Calculated properties

Within DFT (LDA), CaMgTe2 (space group P4/mmm) is found to have a ΔH_f of -1.23 eV/atom.
Ca9Te2Se (space group C2/m) was studied in DFT-r2SCAN, where its ΔH_f equals -0.89 eV/atom.
AuAgIr2Hf8 (space group I4/mmm) was studied in DFT-r2SCAN, where its ΔH_f equals -0.50 eV/atom.
Within DFT-HSE06, PbGe5 (space group P3m1) (remark: doubtful: it includes the strain energy of another functional's geometry) is found to have a ΔH_f of 0.15 eV/atom.
Pb3GeSn2 (space group P3m1) was studied in optB88-vdW, where its ΔH_f equals 0.16 eV/atom.
Within DFT-r2SCAN, InNbSc (space group I4mm) is found to have a ΔH_f of -0.10 eV/atom.
IrRbS2 (space group P-3m1) was studied in DFT-r2SCAN, where its ΔH_f equals -0.84 eV/atom.
Within DFT-r2SCAN, GaInPAs (space group R3m) is found to have a ΔH_f of -0.39 eV/atom.
Within DFT-r2SCAN, Hf4CN3 (space group P4/mmm) is found to have a ΔH_f of -1.74 eV/atom.
Within AM05, Ge13C (space group I-4m2) (remark: doubtful: it includes the strain energy of another functional's geometry) is found to have a ΔH_f of 0.21 eV/atom.
ZnHg3SeTe3 (space group Cm) was studied in DFT-r2SCAN, where its ΔH_f equals -0.29 eV/atom.
Within DFT-PBEsol, MgZn3O4 (space group P-4m2) is found to have a ΔH_f of -1.76 eV/atom.
Zr2TaTe6 (space group P-3m1) was studied in r²SCAN+rVV10, where its ΔH_f equals -0.81 eV/atom.
Within DFT-r2SCAN, Nb4SiGe3Se4 (space group I-42m) (remark: doubtful: it includes the strain energy of another functional's geometry) is found to have a ΔH_f of -0.61 eV/atom.
Sc2CuAgSe4 (space group Cm) was studied in DFT (LDA) (remark: doubtful: it includes the strain energy of another functional's geometry), where its ΔH_f equals -1.05 eV/atom.
Within RPA@r²SCAN, TaMo2Si3 (space group Amm2) is found to have a ΔH_f of -0.12 eV/atom.
Within r²SCAN+rVV10, Ge3SSe2 (space group C2/c) is found to have a ΔH_f of -0.18 eV/atom.
Within mBEEF, SnNa2GeCl6 (space group R3) is found to have a ΔH_f of -1.45 eV/atom.
In3TeSeS (space group P3m1) was studied in SevenNet-l3i5 (machine-learned potential) (remark: doubtful: it relaxed to a cell whose proportions differ from the given one's by over 8%), where its ΔH_f equals -0.39 eV/atom.
Sn5SiP6 (space group Cm) was studied in r²SCAN+rVV10, where its ΔH_f equals 0.01 eV/atom.
Within AM05, ZrCoNiSi2 (space group I-4m2) is found to have a ΔH_f of -0.90 eV/atom.
Within DFT-HSE06, Zn2Pt (space group I4/mmm) (remark: doubtful: it includes the strain energy of another functional's geometry) is found to have a ΔH_f of -0.43 eV/atom.
NiCoLa2O6 (space group R-3) was studied in DFT-PBEsol (remark: doubtful), where its ΔH_f equals -2.28 eV/atom.
Within DFT-HSE06, PtIr4Ti (space group F-43m) (remark: doubtful: it includes the strain energy of another functional's geometry) is found to have a ΔH_f of -0.01 eV/atom.